* TaPtSi in F-43m: PBEsol electronic density of states near the Fermi level (within about 0.2 eV) 1.201 states/eV per atom, average electron speed at the Fermi level 2.646 10⁵ m/s, energy difference ΔE with respect to the Pnma phase 432.6 meV/atom
* V2Se in P4/nmm, no. 129, [001] axis strained by +2.4%, remaining dimensions unchanged: TASK electronic density of states near the Fermi level (within about 0.2 eV) 0.715 states/eV per atom